Computed values

| crystal | space group | functional | energy of mixing from GaInAsSb and GaInPSb in the P3m1 structure [meV/atom] |
|---|---|---|---|
| Ga2In2AsPSb2 | Pm | PET-OMat-S+D3(BJ) (machine-learned potential) | 0.190 |